{"formula": "lead iodide PbI₂", "case": "2D sheet, +1% in-plane biaxial strain", "xc": "GGA-PBEsol", "hole effective mass (harmonic mean over directions) [m_0]": 1.201, "energy relative to the unstrained structure [meV per atom]": 0.659, "mean in-plane 2D stress (positive = tensile) [N/m]": 0.181}
{"formula": "monoclinic potassium tin hydride KSnH", "sg": "P2₁/m", "xc": "vdW-DF", "hole effective mass (harmonic mean over directions) [m_0]": 0.364}
{"formula": "monoclinic ordered GeTe₀.₅S₁.₅", "sg": "C2", "case": "ε_[010] = -0.5%, uniaxial", "xc": "revTPSS", "remark": "doubtful", "hole effective mass (harmonic mean over directions) [m_0]": 0.694}
{"formula": "triclinic C₁₀H₈Cl₂F₂N₂Pt", "sg": "P-1", "case": "1.5 GPa", "xc": "optPBE-vdW", "remark": "doubtful", "hole effective mass (harmonic mean over directions) [m_0]": 6.992}
{"formula": "orthorhombic CSe₂", "sg": "Cmce", "xc": "r²SCAN", "hole effective mass (harmonic mean over directions) [m_0]": 1.075}
{"formula": "CaZnPH", "sg": "R-3m", "xc": "MS-B86bl", "hole effective mass (harmonic mean over directions) [m_0]": 0.338}
{"formula": "triclinic HZn₂PSe₅", "sg": "P-1", "xc": "mBJ", "remark": "doubtful", "hole effective mass (harmonic mean over directions) [m_0]": 1.940}
{"formula": "tetragonal strontium copper oxide SrCu₂O₂", "sg": "I4₁/amd", "case": "under biaxial strain of +2% in the (100) plane", "xc": "r²SCAN", "hole effective mass (harmonic mean over directions) [m_0]": 0.806, "energy relative to the unstrained structure [meV per atom]": 5.784, "mean in-plane stress σ∥ (positive = tensile) [GPa]": 3.198}
{"formula": "monoclinic C₂H₄N₂NiS₄", "sg": "P2₁/c", "xc": "N12", "remark": "doubtful", "hole effective mass (harmonic mean over directions) [m_0]": 7.866}
{"formula": "Ga5N3O3", "sg": "Pmm2", "xc": "GGA-PBEsol", "remark": "doubtful", "hole effective mass (harmonic mean over directions) [m_0]": 2.164}
{"formula": "cubic beryllium mercury sulfide BeHg₃S₄", "sg": "P-43m", "case": "under biaxial strain of -1.2% in the (001) plane", "xc": "vdW-DF3-opt1", "remark": "doubtful: the gap is so narrow that the bands may be inverted", "hole effective mass (harmonic mean over directions) [m_0]": 0.853}
{"formula": "monoclinic mercury nitride HgN₆", "sg": "P2₁/c", "case": "under biaxial strain of +1.5% in the (100) plane", "xc": "r2SCAN+D3(BJ)", "hole effective mass (harmonic mean over directions) [m_0]": 2.472}
{"formula": "tetragonal Rb₂PbF₂I₄", "sg": "I4/mmm", "xc": "LDA", "hole effective mass (harmonic mean over directions) [m_0]": 0.820}
{"formula": "wurtzite-stannite Cu₂ZnGeS₄", "sg": "Pmn2₁", "case": "ε_[010] = -0.8%, uniaxial", "xc": "GGA-PBEsol", "hole effective mass (harmonic mean over directions) [m_0]": 0.344, "energy relative to the unstrained structure [meV per atom]": 0.388, "uniaxial stress (+ tensile, − compressive) [GPa]": -0.771}
{"formula": "orthorhombic K₄Au₂PBi", "sg": "Amm2", "case": "ε_[100] = +2%, uniaxial", "xc": "GGA-PBEsol", "remark": "doubtful", "hole effective mass (harmonic mean over directions) [m_0]": 1.097}
{"formula": "orthorhombic molybdenum vanadium rhenium telluride Mo₂VReTe₈", "sg": "Imm2", "case": "under biaxial strain of -1% in the (010) plane", "xc": "r2SCAN+rVV10", "remark": "doubtful", "hole effective mass (harmonic mean over directions) [m_0]": 2.453}